Computed values

With ωB97M-V/SMD//B3LYP-D4 with no outer waters, we obtain for [Ni(C3H6NO3)(H2O)4]⁺ dissolved in water (octahedral, triplet, ligand bound by 1 amine N and 1 carboxyl O, protonated at alcohol O; ligand, in any protonation state: L-serinate) an IAO net charge q(Ni) of 1.37 e, an intrinsic atomic orbital charge on the L-serinate ligand of -0.65 e, a mean IAO fragment charge per aquo ligand of 0.07 e, a q_IAO(most positive H) of 0.433 e and an electron spin population at the nickel centre of 1.75.
Calculations on the Σ3 (44-5)/(-2-27)[1-10] asymmetric tilt grain boundary in CsCl-type RhAl with RPBE (remark: not checked against measurements) yield a work of separation of the interface of 3.16 J m-2.
With ωB97M-V//ωB97X-D3(BJ), we obtain for gaseous Zn(NHtBu)2 (name: bis(tert-butylamido)zinc) an E(cation, optimized) − E(cation, neutral geometry) of -0.30 eV.
Calculations on Sn at the (10-12)[1-210] symmetric tilt grain boundary in hcp Ru (1.46 solute atoms per nm²) with RPBE (remark: the same calculation in r2SCAN missed its lab check) yield a minimum segregation energy over all sites, relative to the most stable bulk Ru site (negative if bound) of -0.50 eV.
With DD-PBE0 on HSE06 geometries, we obtain for an Al atom occupying a Si lattice site next to an interstitial H atom in 4H-silicon carbide [P63mc, No. 186] (4H polytype, charge -1, spin 1/2, on the quasi-cubic site of Si, about Cs symmetry, nucleus: Si with 4 C at 1.85 to 1.90 Å, 3.89 Å from the atom with the most spin, mean of 2 alike) (remark: this charge is never the stable one) an atomic spin population (Voronoi partitioning) of 0.022 electrons.
With LAK on r2SCAN geometries, we obtain for an O atom (bonded to 3 Ga; 2.83 Å from the defect) at interstitial H (charge +1; as a hydroxyl; nearest metals Ga at 2.4 Å, In at 2.7 Å, Ga at 2.8 Å, Zn at 2.9 Å and In at 3.5 Å) in low-density amorphous InGaZnO4 (5.53 g/cm³) (remark: such values missed their lab check; a learned potential made the glass) a ¹⁷O quadrupolar coupling constant C_Q of -3.95 MHz.
With a mean-field microkinetic model on optB88-vdW//rev-vdW-DF2 (worse than guessing on published processes), we obtain for thermal RhSi ALD (first pulse: Rh(C5H5)(CO)2, second pulse: SiH2I2, substrate: Si-terminated RhSi(011), prototype: MnP, axes: b < a < c) (doses: 10 Pa for 2 s then 100 Pa for 10 s, with 5 s purges) (remark: this model missed its lab check; the model has no sink for the precursor's carbon, so any that stays limits growth; some by-products' volatility is assumed; self-limited growth) a net growth per cycle of rhodium at a deposition temperature of 400 °C of 8.4 atoms/nm² and a net growth per cycle of silicon at a deposition temperature of 400 °C of 11 atoms/nm².
Calculations on rhombohedral aluminium oxide [R-3c, No. 167] (corundum-type structure, in shear on (01-12) along [01-1-1], other stresses relaxed) with r2SCAN meta-GGA yield a Cauchy shear stress at 1.4% shear strain of 2.68 GPa, a Cauchy shear stress at 3.5% shear strain of 6.67 GPa, a Cauchy shear stress at 7% shear strain of 13.1 GPa, a Cauchy shear stress at 10.5% shear strain of 19.3 GPa, a Cauchy shear stress at 14% shear strain of 25.1 GPa and a Cauchy shear stress at 17.5% shear strain of 30.5 GPa.
With ωB97X-D3(BJ), we obtain for the transition state of the gas-phase reaction Ru(EtCp)(dmpd) + SiH(NH2)3 → RuH(dmpd) + Si(NH2)3(cyclo[C(CH2CH3)CHCHCHCH]) (singlet path; second reactant: a molecular model of a hydride on nitride; surface modeled: silicon nitride; dmpd: 2,4-dimethylpentadienyl) (remark: another of the model's groups binds in the highest saddle, which may lie too low) an imaginary frequency magnitude of 234 1/cm, a ruthenium–silicon interatomic distance for the additional bond joining the reactants of 2.57 Å, a Mayer bond order of the additional Ru–Si bond between the two reactants of 0.34, a ruthenium–nitrogen interatomic distance for the additional bond joining the reactants of 2.16 Å, a Mayer bond order of the additional Ru–N bond between the two reactants of 0.40 and a sum of Hirshfeld charges on the atoms of the first reactant of -0.04 e.
With r2SCAN meta-GGA, we obtain for an O atom (bonded to 4 In; 2.81 Å from the defect) at interstitial H (charge -1; as H on metal; nearest metals In at 1.7 Å, In at 2.2 Å, Zn at 2.3 Å, Zn at 3.4 Å and In at 3.5 Å) in amorphous In-Ga-Zn-O (In:Ga:Zn = 10:1:1) (remark: such values missed their lab check; a learned potential made the glass; usually not the lowest form at this charge; includes a lasting rearrangement of the glass) a ¹⁷O quadrupolar coupling constant C_Q of 2.26 MHz and an asymmetry parameter η of the electric field gradient tensor of 0.83.
Calculations on the gas-phase dissociation Nb(NtBu)(OH)3 → Nb(NtBu)(OH)2 + OH with B2GP-PLYP-D3(BJ)//ωB97X-D3(BJ) (remark: not checked against measurements) yield a bond cleavage energy at 0 K of 5.09 eV.
Calculations on an isolated pair of neutral Ne and Bi atoms (lowest electronic state found, relative to the separate atoms) with scalar-relativistic r2SCAN (remark: not checked against measurements) yield an interatomic potential at 0.25 Å of 7995.4 eV, an interatomic potential at 0.3 Å of 5153.2 eV, an interatomic potential at 0.35 Å of 3488.8 eV, an interatomic potential at 0.4 Å of 2453.1 eV, an interatomic potential at 0.45 Å of 1766.3 eV and an interatomic potential at 0.5 Å of 1292.2 eV.
With r2SCAN+rVV10, we obtain for an N atom (in C6H19N2Si, which has no bond to the surface; bonded to 2 C and Si) of reacted SiMe2(NMe2)2 (turned into C6H19N2Si (with H from the slab, with no bond to the surface)) on hydroxylated anatase TiO2(001), with 4.7 terminal OH per nm² (coverage 0.78 per nm²) (remark: the real surface's full reconstruction is left out; other products may be lower) a distance from N to its nearest bonded C neighbour of 1.45 Å, a longest N–C bond of 1.46 Å, an internuclear distance of the nitrogen-silicon bond of 1.69 Å and a perpendicular height above the outermost heavy atom of the adsorbate-free substrate of 2.8 Å.
With r2SCAN meta-GGA, we obtain for the O vacancy in baddeleyite (zirconium oxide) (on the O site with 4 Zr neighbours at a mean 2.21 Å, net spin 0 μB at charge 0 and 1 μB at charge -1) a total mass-weighted distortion ΔQ (0/-1) of 1.42 amu^½ Å and a largest atomic displacement between the 0 and -1 charge states of 0.09 Å.
With r2SCAN+rVV10 + SOC, we obtain for P_Se in a puckered GeSe single layer without substrate (remark: depends on the cell's size; such values missed their lab check) a (+/0) donor level above the valence band of -0.11 eV, a (+/0) donor level below the conduction band of 1.68 eV and a defect level ε(+1/0) with respect to the vacuum level of -5.08 eV.
With scalar-relativistic r2SCAN, we obtain for a free pair of neutral manganese and bromine atoms (lowest electronic state found, spin-unrestricted) a difference between the numbers of majority- and minority-spin electrons at 0.6 Å of 2, a difference between the numbers of majority- and minority-spin electrons at 0.7 Å of 2, a difference between the numbers of majority- and minority-spin electrons at 0.8 Å of 0.00, a difference between the numbers of majority- and minority-spin electrons at 0.9 Å of 2, a difference between the numbers of majority- and minority-spin electrons at 1 Å of 2 and a difference between the numbers of majority- and minority-spin electrons at 1.1 Å of 4.
Calculations on the reaction C4H10O3P* + H2O → BuPO3H2 + OH* at a full inhibitor layer of butylphosphonic acid (bound by BuPO3H2 + OH* → PC4H10O3* + H2O; 0.7 per nm²) on methyl-terminated amorphous SiO2 with residual OH (2.8 Si-CH3 and 1.4 OH per nm²), a model of SiOCH (1.45 nm² cell, gas at 10 Pa) with transition-state theory on ωB97M-V//r2SCAN+rVV10 (remark: r2SCAN+rVV10 missed its lab check on layers' densities and losses; one patch of a glass that a learned potential made; the products lie above the transition state; the saddle covers only an earlier part of the step; the slab may have a lower form) yield an Arrhenius activation energy for reaction from the adsorbed state (250 °C) of 0.62 eV, a log10 of the rate constant from the adsorbed state in s⁻¹ at 250 °C of 5.9 and a log10 of the reaction probability at 250 °C of -6.5.
Calculations on a Cd atom occupying a Ga lattice site next to the N vacancy in gallium(III) nitride (net spin 0 μB at charge +2 and 1 μB at charge +1) with DD-r2SCAN (remark: one charge is never the lowest (negative U); such values missed their lab check) yield an emission FWHM at 0 K for electron capture in charge state +2 of 0.39 eV.
With r2SCAN meta-GGA, we obtain for an In atom (neighbours O at 2.02, 2.05, 2.17, 2.28 and 2.49 Å; nearest metal Ga at 3.18 Å; 1.97 Å from the defect) at an O vacancy (charge +1; the missing O was bonded to 3 In; nearest metals In at 2.0 Å, In at 2.1 Å, In at 2.5 Å, Ga at 3.4 Å and In at 3.4 Å) in amorphous In-Ga oxide (In:Ga = 1:1) (remark: not checked against measurements; a learned potential made the glass; this method's Ga and In couplings were 30 to 70% too small in two measured radicals; the isotropic part lacks core polarization; this form is never the stable one in HSE06) an isotropic hyperfine constant A_iso of ¹¹⁵In of 515 MHz, a principal value of A(¹¹⁵In) with the smallest magnitude of 481 MHz, a ¹¹⁵In hyperfine coupling tensor principal component (intermediate in magnitude) of 490 MHz and a largest-magnitude principal value of the ¹¹⁵In hyperfine tensor of 576 MHz.
Calculations on the reaction Ti(C2H4)CpCl2* → TiCpCl2* + C2H4* on Al-terminated γ-TiAl(110) with harmonic transition-state theory on rev-vdW-DF2 (remark: this method missed its lab check on barriers) yield a log10 k_f(200 °C) in s⁻¹ of 8.2, a log10 k_f(300 °C) in s⁻¹ of 9.1, a log10 k_f(400 °C) in s⁻¹ of 9.8 and a log10 of the reverse reaction rate per site in s⁻¹ at unit coverages and 300 °C of 4.8.
Calculations on the BHOC(CH3)(CHC(CH3)(O)) surface species on Mo(111) with rev-vdW-DF2 yield a minimum adsorbate–surface B–Mo distance of 2.29 Å, a minimum adsorbate–surface H–Mo distance of 1.86 Å, a minimum adsorbate–surface O–Mo distance of 2.03 Å, a minimum adsorbate–surface C–Mo distance of 2.24 Å, a r(B–H) within the adsorbate of 1.32 Å and a r(B–O) within the adsorbate of 1.46 Å.
With r2SCAN-D4//PBE0-D3(BJ), we obtain for the gas-phase reaction CHI3 → CHI2 + I a bond dissociation enthalpy at 298 K of 164.0 kJ mol⁻¹.
With scalar-relativistic MP2, we obtain for a free pair of neutral krypton and technetium atoms (lowest electronic state found, relative to the separate atoms) (remark: not checked against measurements) an interatomic potential at 1 Å of 192.0 eV, an interatomic potential at 1.1 Å of 123.6 eV, an interatomic potential at 1.2 Å of 80.59 eV, an interatomic potential at 1.3 Å of 53.30 eV, an interatomic potential at 1.4 Å of 35.57 eV and an interatomic potential at 1.5 Å of 23.75 eV.
With r2SCAN meta-GGA, we obtain for an O atom (bonded to 1 In and 2 Ga; 3.01 Å from the defect) at an O vacancy holding one H (charge +1; as H on metal; the missing O was bonded to 2 In and 1 Ga; nearest metals Ga at 1.8 Å, In at 2.6 Å, In at 2.6 Å, Ga at 2.9 Å and In at 3.6 Å) in indium gallium oxide (amorphous, 3 In per 1 Ga) (remark: such values missed their lab check; a learned potential made the glass) a ¹⁷O quadrupolar coupling constant C_Q of 5.13 MHz and an asymmetry parameter η of the electric field gradient tensor of 0.09.